1. CuAgBaF6 in #149: r2SCAN shifted to the HSE06 gap n at 589 nm 0.75
2. alpha-PbO2-type magnesium fluoride, zinc-on-magnesium substitution: r2SCAN with HSE06 band edges (remark: further charges may be stable) charge-state transition level (0/-2) under the CBM 0.21 eV
3. Ti2Ba3O7 in #42, niobium-on-titanium substitution, growth conditions giving the lowest defect formation energy: r2SCAN with HSE06 band edges (remark: further charges may be stable) defect formation energy ΔHD,q (q = +1, EF = EV) -3.28 eV
4. In0.125Al0.375Ga0.5N/In0.3125Al0.4375Ga0.25N on GaN(0001): HSE06 + SOC (remark: this method failed a lab check: barrier for holes) valence band discontinuity ΔEv (positive if higher in the first layer) -0.164 eV